Simulation summary

| Formula | Symmetry | Case | Theory | Remark | Electron affinity [eV] |
|---|---|---|---|---|---|
| tetragonal BeZn4S5 | I-4m2 | (100) facet, slab thickness = 3.7 Å | sX-LDA | - | 3.06 |
| orthorhombic Tl2Pd3Se4 | Fmmm | (110) facet, slab thickness = 10.8 Å | vdW-DF2 | - | 5.04 |
| tetragonal Ra2TeH2 | I4/mmm | (101) facet, slab thickness = 12.7 Å | HSE06 | - | 0.79 |
| rhombohedral Bi2PoSe2 | R3m | two-dimensional structure, layer count 2 | HSE06+D3(BJ) | doubtful | 5.83 |
| tetragonal Zn5S2SeTe2 | I-4m2 | (100) facet, slab thickness = 4.0 Å | r2SCAN+rVV10 | - | 3.19 |
| pyrite-type PbO2 | - | (110) facet, slab thickness = 3.8 Å | HSE06 | - | 6.35 |
| trigonal SrBeSbH | P3m1 | (11-20) facet, slab thickness = 4.2 Å | r2SCAN+D3(BJ)-ATM | - | 2.77 |
| monoclinic Ga3Al2P4Sb | Cm | (010) facet, slab thickness = 3.9 Å | LDA | - | 3.77 |
| monoclinic Ba4PbAt4 | C2/m | (001) facet, slab thickness = 10.6 Å | r2SCAN | - | 2.60 |
| hexagonal Sc4C2SSe | P-6m2 | (11-20) facet, slab thickness = 3.4 Å | HISS+SOC | doubtful: this k-mesh is coarse for a metal | 2.41 |
| tetragonal Cs2TeCl4Br2 | I4/mmm | (101) facet, slab thickness = 12.2 Å | rev-vdW-DF2 | - | 4.08 |
| Ba2Ta2O7 | C2/m | (110) surface, 18.6 Å film | PBEsol | - | 2.19 |